Simulation summary

Crystal	Symmetry	System	Method	Remark	Result
K2AuP	Cmcm	point defect Bi_P, 1 in 8	AM05	doubtful: it includes the strain energy of another functional's geometry	substitutional energy 0.64 eV
orthorhombic perovskite ZnGeO3	-	-	HISS	-	theoretical largest energy gap near the Fermi level 5.437 eV; theoretical energy separation between the highest filled and lowest empty states 5.437 eV